When the reaction O-AlMe(OiPr)* + N2O → O-Al(OMe)(OiPr)* + N2 (oxidant's insertion; following O-H* + AlMe2(OiPr) → O-AlMe(OiPr)* + CH4; the grafted Al is bonded to one O and one OH of the surface) on (101) surface of α-cristobalite SiO2 with 4.9 Q³ silanols per nm² (1.63 nm² cell) is calculated with transition-state theory on rev-vdW-DF2//r2SCAN+rVV10 (remark: not checked against measurements), the log10 of the rate constant of crossing the barrier in s⁻¹ (from the adsorbed state, 300 °C) is -1.7 and the log10 of the rate constant of crossing the barrier in s⁻¹ (from the adsorbed state, 400 °C) is 0.4.
We ran transition-state theory on HSE06-D3(BJ)//r2SCAN+rVV10 on the reaction Ga(CH3)2* → GaCH3* + CH3* (decomposition of an adsorbed fragment; the group's CH3 moves to a surface In atom that is bonded to its site, and its Ga atom bonds to a surface P atom that is two bonds from its site) at two bonded surface atoms (In-CH3 and P-Ga(CH3)2) on otherwise uncovered (110) surface of InP (1.47 nm² cell) (remark: r2SCAN+rVV10 missed its lab check on barriers) and found that its log10 of the rate constant of crossing the barrier in s⁻¹ (400 °C) is 6.5, its log10 of the rate constant of crossing the barrier in s⁻¹ (550 °C) is 7.6 and its log10 of the rate constant of crossing the barrier in s⁻¹ (700 °C) is 8.4.
We ran transition-state theory on HSE06-D3(BJ)//r2SCAN+rVV10 on the reaction Te(C2H5)2(g) → TeC2H5* + C2H5* (dissociative adsorption; TeC2H5 goes to the As atom and C2H5 to the Al atom) at two bonded surface atoms (bare Al and bare As) on clean AlAs(110) surface (1.36 nm² cell) (remark: r2SCAN+rVV10 missed its lab check on barriers) and found that its log10 of the rate constant of crossing the barrier in s⁻¹ (from the adsorbed state, 400 °C) is 0.0, its log10 of the rate constant of crossing the barrier in s⁻¹ (from the adsorbed state, 550 °C) is 2.5 and its log10 of the rate constant of crossing the barrier in s⁻¹ (from the adsorbed state, 700 °C) is 4.2.
We ran transition-state theory on RPBE//r2SCAN+rVV10 on the reaction SnH3* + H* → SnH2* + H2(g) (elimination from an adsorbed fragment; the group's H leaves with the other site's H) at two bonded surface atoms (Ge-SnH3 and Ge-H) on otherwise hydrogen-terminated Si(110) surface (1.25 nm² cell) (remark: not checked against measurements) and found that its log10 of the rate constant of crossing the barrier in s⁻¹ (400 °C) is 3.1, its log10 of the rate constant of crossing the barrier in s⁻¹ (600 °C) is 5.4, its log10 of the rate constant of crossing the barrier in s⁻¹ (800 °C) is 6.8 and its log10 of the rate constant of crossing the barrier in s⁻¹ (1000 °C) is 7.8.